Computed values

Task: estimate the rev-vdW-DF2 result for breakdown of CCCHCHCC already adsorbed on Al/Ni-terminated NiAl(110) into CCHCHCC* and adsorbed C (remark: this method missed its lab check).
Answer: activation barrier relative to the adsorbed reactant 1.82 eV